Computed values

With DFT-LDA, we obtain for antipolar orthorhombic (Pbca) HfO2 where Ta fills 12.5% and charge-compensating vacancies fill 3.12% of the cation sites (cell and ions relaxed to zero stress, single Hf27Ta4O64 SQS cell) (remark: not checked against measurements) a short lattice constant of the pseudocubic cell of 4.927 angstrom, a pseudocubic lattice parameter b_pc, with a_pc ≤ b_pc ≤ c_pc of 4.992 angstrom and a pseudocubic long-axis length of 5.161 angstrom.

With BEEF-vdW on rescaled rev-vdW-DF2 geometries, we obtain for Ga substituting for one Nb atom at a depth of 3.3 Å in Si-terminated NbSi2(10-12) (remark: the same calculation in rev-vdW-DF2 missed its lab check on pure metals) a reaction energy of Ga-for-Nb substitution by GaH3 gas, with 3/2 H2(g) and solid Nb as by-products of 2.13 eV and a ΔE_seg (this site minus the equivalent site at 4.1 Å depth) of -0.47 eV.